According to r2SCAN, CaMg(TeO3)2 (space group C2/c) has an rms vibrational amplitude of Te in the a direction at 298 K of 0.100 angstrom, a b-axis RMS displacement of Te at 298 K of 0.135 angstrom, an rms thermal displacement of Te atoms parallel to c at 298 K of 0.113 angstrom, an rms vibrational amplitude of O in the a direction at 298 K of 0.149 angstrom, a b-axis RMS displacement of O at 298 K of 0.135 angstrom and an rms thermal displacement of O atoms parallel to c at 298 K of 0.130 angstrom.
According to r2SCAN, SrGa2S4 (space group Cccm) has an rms vibrational amplitude of S in the a direction at 298 K of 0.096 angstrom, a b-axis RMS displacement of S at 298 K of 0.107 angstrom and an rms thermal displacement of S atoms parallel to c at 298 K of 0.105 angstrom.
According to r2SCAN, CaLaNS (space group R3m) has an rms thermal displacement of S atoms parallel to c at 298 K of 0.084 angstrom and an rms displacement of S perpendicular to c at 298 K of 0.087 angstrom.
According to r²SCAN+rVV10, RbLaS2 (space group R-3m) has an rms thermal displacement of Rb atoms parallel to c at 298 K of 0.114 angstrom, an rms displacement of Rb perpendicular to c at 298 K of 0.136 angstrom, an rms thermal displacement of La atoms parallel to c at 298 K of 0.104 angstrom, an rms displacement of La perpendicular to c at 298 K of 0.084 angstrom, an rms thermal displacement of S atoms parallel to c at 298 K of 0.105 angstrom and an rms displacement of S perpendicular to c at 298 K of 0.100 angstrom.
At the r²SCAN+rVV10 level, MgBr2 (space group P-3m1) shows an rms thermal displacement of Mg atoms parallel to c at 298 K of 0.154 angstrom, an rms displacement of Mg perpendicular to c at 298 K of 0.116 angstrom, an rms thermal displacement of Br atoms parallel to c at 298 K of 0.131 angstrom and an rms displacement of Br perpendicular to c at 298 K of 0.119 angstrom.
According to r2SCAN, La2CuAlS5 (space group Cmc21) has an rms vibrational amplitude of Al in the a direction at 298 K of 0.080 angstrom, a b-axis RMS displacement of Al at 298 K of 0.097 angstrom, an rms thermal displacement of Al atoms parallel to c at 298 K of 0.088 angstrom, an rms vibrational amplitude of S in the a direction at 298 K of 0.086 angstrom, a b-axis RMS displacement of S at 298 K of 0.093 angstrom and an rms thermal displacement of S atoms parallel to c at 298 K of 0.091 angstrom.
According to r²SCAN+rVV10, CuAuIn2Te4 (space group I-4) has an rms thermal displacement of Te atoms parallel to c at 298 K of 0.125 angstrom and an rms displacement of Te perpendicular to c at 298 K of 0.121 angstrom.
At the r2SCAN level, ScTiN2 (space group R-3m) shows an rms thermal displacement of Sc atoms parallel to c at 298 K of 0.056 angstrom, an rms displacement of Sc perpendicular to c at 298 K of 0.052 angstrom, an rms thermal displacement of Ti atoms parallel to c at 298 K of 0.053 angstrom, an rms displacement of Ti perpendicular to c at 298 K of 0.060 angstrom, an rms thermal displacement of N atoms parallel to c at 298 K of 0.058 angstrom and an rms displacement of N perpendicular to c at 298 K of 0.059 angstrom.
At the r2SCAN level, Nb2BN (space group Cmcm) shows an rms vibrational amplitude of N in the a direction at 298 K of 0.063 angstrom, a b-axis RMS displacement of N at 298 K of 0.058 angstrom and an rms thermal displacement of N atoms parallel to c at 298 K of 0.062 angstrom.
At the r²SCAN+U level, SrMoSbO6 (space group P-31c) shows an rms thermal displacement of Sr atoms parallel to c at 298 K of 0.083 angstrom, an rms displacement of Sr perpendicular to c at 298 K of 0.104 angstrom, an rms thermal displacement of Mo atoms parallel to c at 298 K of 0.090 angstrom, an rms displacement of Mo perpendicular to c at 298 K of 0.072 angstrom, an rms thermal displacement of Sb atoms parallel to c at 298 K of 0.090 angstrom and an rms displacement of Sb perpendicular to c at 298 K of 0.070 angstrom.
According to r²SCAN+rVV10, Ca2MgAs2 (space group Cmc21) has an rms vibrational amplitude of As in the a direction at 298 K of 0.082 angstrom, a b-axis RMS displacement of As at 298 K of 0.094 angstrom and an rms thermal displacement of As atoms parallel to c at 298 K of 0.108 angstrom.
According to r2SCAN, BaPdWO6 (space group P312) has an rms thermal displacement of O atoms parallel to c at 298 K of 0.115 angstrom and an rms displacement of O perpendicular to c at 298 K of 0.101 angstrom.
According to r2SCAN, Na2MgGeO4 (space group Pc) has an rms vibrational amplitude of Ge in the a direction at 298 K of 0.079 angstrom, a b-axis RMS displacement of Ge at 298 K of 0.076 angstrom, an rms thermal displacement of Ge atoms parallel to c at 298 K of 0.077 angstrom, an rms vibrational amplitude of O in the a direction at 298 K of 0.104 angstrom, a b-axis RMS displacement of O at 298 K of 0.102 angstrom and an rms thermal displacement of O atoms parallel to c at 298 K of 0.098 angstrom.
According to r2SCAN, Cu2ZnSiS4 (space group Pc) has an rms vibrational amplitude of Si in the a direction at 298 K of 0.079 angstrom, a b-axis RMS displacement of Si at 298 K of 0.081 angstrom, an rms thermal displacement of Si atoms parallel to c at 298 K of 0.080 angstrom, an rms vibrational amplitude of S in the a direction at 298 K of 0.085 angstrom, a b-axis RMS displacement of S at 298 K of 0.089 angstrom and an rms thermal displacement of S atoms parallel to c at 298 K of 0.086 angstrom.
According to r²SCAN+rVV10, HoSI (space group Pmmn) has an rms vibrational amplitude of I in the a direction at 298 K of 0.115 angstrom, a b-axis RMS displacement of I at 298 K of 0.223 angstrom and an rms thermal displacement of I atoms parallel to c at 298 K of 0.126 angstrom.
At the r2SCAN level, YZrN2 (space group R-3m) shows an rms thermal displacement of Y atoms parallel to c at 298 K of 0.056 angstrom, an rms displacement of Y perpendicular to c at 298 K of 0.053 angstrom, an rms thermal displacement of Zr atoms parallel to c at 298 K of 0.053 angstrom, an rms displacement of Zr perpendicular to c at 298 K of 0.056 angstrom, an rms thermal displacement of N atoms parallel to c at 298 K of 0.063 angstrom and an rms displacement of N perpendicular to c at 298 K of 0.064 angstrom.
At the r2SCAN level, Ba3Ga2Ge4O14 (space group P321) shows an rms thermal displacement of Ba atoms parallel to c at 298 K of 0.089 angstrom, an rms displacement of Ba perpendicular to c at 298 K of 0.080 angstrom, an rms thermal displacement of Ga atoms parallel to c at 298 K of 0.078 angstrom, an rms displacement of Ga perpendicular to c at 298 K of 0.074 angstrom, an rms thermal displacement of Ge atoms parallel to c at 298 K of 0.062 angstrom and an rms displacement of Ge perpendicular to c at 298 K of 0.067 angstrom.
At the r2SCAN level, KBS2 (space group R-3c) shows an rms thermal displacement of K atoms parallel to c at 298 K of 0.186 angstrom, an rms displacement of K perpendicular to c at 298 K of 0.181 angstrom, an rms thermal displacement of B atoms parallel to c at 298 K of 0.182 angstrom, an rms displacement of B perpendicular to c at 298 K of 0.137 angstrom, an rms thermal displacement of S atoms parallel to c at 298 K of 0.244 angstrom and an rms displacement of S perpendicular to c at 298 K of 0.140 angstrom.
According to r²SCAN+rVV10, CuInTe2 (space group I-42d) has an rms thermal displacement of Cu atoms parallel to c at 298 K of 0.131 angstrom, an rms displacement of Cu perpendicular to c at 298 K of 0.136 angstrom, an rms thermal displacement of In atoms parallel to c at 298 K of 0.121 angstrom, an rms displacement of In perpendicular to c at 298 K of 0.120 angstrom, an rms thermal displacement of Te atoms parallel to c at 298 K of 0.112 angstrom and an rms displacement of Te perpendicular to c at 298 K of 0.111 angstrom.
At the r2SCAN level, Ba3ZnRu2O9 (space group P63/mmc) shows an rms thermal displacement of O atoms parallel to c at 298 K of 0.092 angstrom and an rms displacement of O perpendicular to c at 298 K of 0.092 angstrom.
At the r2SCAN level, Na4UO5 (space group I4/m) shows an rms thermal displacement of Na atoms parallel to c at 298 K of 0.092 angstrom, an rms displacement of Na perpendicular to c at 298 K of 0.119 angstrom, an rms thermal displacement of U atoms parallel to c at 298 K of 0.059 angstrom, an rms displacement of U perpendicular to c at 298 K of 0.072 angstrom, an rms thermal displacement of O atoms parallel to c at 298 K of 0.087 angstrom and an rms displacement of O perpendicular to c at 298 K of 0.092 angstrom.
At the r2SCAN level, Ba3In2(PO4)4 (space group P21/c) shows an rms vibrational amplitude of P in the a direction at 298 K of 0.081 angstrom, a b-axis RMS displacement of P at 298 K of 0.076 angstrom, an rms thermal displacement of P atoms parallel to c at 298 K of 0.075 angstrom, an rms vibrational amplitude of O in the a direction at 298 K of 0.106 angstrom, a b-axis RMS displacement of O at 298 K of 0.104 angstrom and an rms thermal displacement of O atoms parallel to c at 298 K of 0.105 angstrom.
According to r²SCAN+rVV10, Rb2(N3)I (space group P4/mbm) has an rms thermal displacement of Rb atoms parallel to c at 298 K of 0.145 angstrom, an rms displacement of Rb perpendicular to c at 298 K of 0.153 angstrom, an rms thermal displacement of N atoms parallel to c at 298 K of 0.165 angstrom, an rms displacement of N perpendicular to c at 298 K of 0.144 angstrom, an rms thermal displacement of I atoms parallel to c at 298 K of 0.153 angstrom and an rms displacement of I perpendicular to c at 298 K of 0.142 angstrom.
At the r2SCAN level, SnSiF6 (space group C2/c) shows an rms vibrational amplitude of Sn in the a direction at 298 K of 0.133 angstrom, a b-axis RMS displacement of Sn at 298 K of 0.109 angstrom, an rms thermal displacement of Sn atoms parallel to c at 298 K of 0.125 angstrom, an rms vibrational amplitude of Si in the a direction at 298 K of 0.090 angstrom, a b-axis RMS displacement of Si at 298 K of 0.104 angstrom and an rms thermal displacement of Si atoms parallel to c at 298 K of 0.098 angstrom.